Computed values

Within r²SCAN+rVV10 shifted to the HSE06 gap, trigonal SrYInCl6 [P-31c] is found to have a refractive index n (λ → ∞) of 1.77, a high-frequency relative permittivity of 3.14, a real refractive index (589 nm) of 1.82, a long-wavelength Δn of 0.022, a 589 nm birefringence of 0.022 and an Abbe number of 24. monoclinic Zn(BF4)2 [C2/c] was studied in r²SCAN+rVV10 shifted to the HSE06 gap, where its refractive index n (λ → ∞) equals 1.38, its high-frequency relative permittivity equals 1.89, its real refractive index (589 nm) equals 1.38, its long-wavelength Δn equals 0.017, its 589 nm birefringence equals 0.017 and its Abbe number equals 140. Within r²SCAN+rVV10 shifted to the HSE06 gap, AlGeTe3 [P-31m] is found to have a refractive index n (λ → ∞) of 3.29, a high-frequency relative permittivity of 10.8, a real refractive index (589 nm) of 4.23, a long-wavelength Δn of 0.645, a 589 nm birefringence of 1.169 and a direct absorption edge (α = 1 μm⁻¹) of 1.88 eV. P2Te4O13 [P21/c] was studied in r²SCAN+rVV10 shifted to the HSE06 gap, where its refractive index n (λ → ∞) equals 2.01, its high-frequency relative permittivity equals 4.03, its real refractive index (589 nm) equals 2.06, its long-wavelength Δn equals 0.055, its 589 nm birefringence equals 0.060 and its Abbe number equals 28. C11H13N3O3 [P21] was studied in r²SCAN+rVV10 shifted to the HSE06 gap, where its refractive index n (λ → ∞) equals 1.79, its high-frequency relative permittivity equals 3.19, its real refractive index (589 nm) equals 1.85, its long-wavelength Δn equals 0.347, its 589 nm birefringence equals 0.415 and its Abbe number equals 17. Within r²SCAN+rVV10 shifted to the HSE06 gap, rhombohedral K3Bi3NpS8 [R-3m] is found to have a refractive index n (λ → ∞) of 2.48, a high-frequency relative permittivity of 6.15, a real refractive index (589 nm) of 2.64, a long-wavelength Δn of 0.255, a 589 nm birefringence of 0.326 and a direct absorption edge (α = 1 μm⁻¹) of 3.21 eV. Within r²SCAN shifted to the HSE06 gap, triclinic Li3Y2MnS6 [P-1] is found to have a refractive index n (λ → ∞) of 2.56, a high-frequency relative permittivity of 6.53, a real refractive index (589 nm) of 2.68, a long-wavelength Δn of 0.282, a 589 nm birefringence of 0.504 and a direct absorption edge (α = 1 μm⁻¹) of 1.17 eV. rhombohedral Li6BiP [R-3m] was studied in r²SCAN shifted to the HSE06 gap + SOC, where its refractive index n (λ → ∞) equals 2.94, its high-frequency relative permittivity equals 8.66, its real refractive index (589 nm) equals 3.44, its long-wavelength Δn equals 0.010, its 589 nm birefringence equals 0.010 and its direct absorption edge (α = 1 μm⁻¹) equals 2.12 eV. tetragonal Rb4MnSbCl12 [P4/mmm] was studied in r²SCAN+U+rVV10 shifted to the HSE06 gap, where its refractive index n (λ → ∞) equals 1.88, its high-frequency relative permittivity equals 3.55, its real refractive index (589 nm) equals 1.95, its long-wavelength Δn equals 0.089, its 589 nm birefringence equals 0.021 and its direct absorption edge (α = 1 μm⁻¹) equals 1.17 eV. Within r²SCAN+rVV10 shifted to the HSE06 gap, monoclinic Cs2KNbBr6 [C2/m] is found to have a refractive index n (λ → ∞) of 1.79, a high-frequency relative permittivity of 3.22, a real refractive index (589 nm) of 1.72, a long-wavelength Δn of 0.005, a 589 nm birefringence of 0.072 and a direct absorption edge (α = 1 μm⁻¹) of 1.75 eV. Within r²SCAN shifted to the HSE06 gap, monoclinic Ba6Pd5O15 [C2] is found to have a refractive index n (λ → ∞) of 2.30, a high-frequency relative permittivity of 5.30, a real refractive index (589 nm) of 2.43, a long-wavelength Δn of 0.246, a 589 nm birefringence of 0.302 and an Abbe number of 12. Within r²SCAN+rVV10 shifted to the HSE06 gap, monoclinic RbNa2In3Br6 [C2/m] is found to have a refractive index n (λ → ∞) of 2.00, a high-frequency relative permittivity of 4.00, a real refractive index (589 nm) of 2.10, a long-wavelength Δn of 0.035, a 589 nm birefringence of 0.041 and an Abbe number of 13.